First-principles data

PdTe₂Cl₆ (space group P-1)
functional: r2SCAN+rVV10
bulk modulus: 14 GPa

KBaP (space group Pnma)
functional: r2SCAN+rVV10
bulk modulus: 27 GPa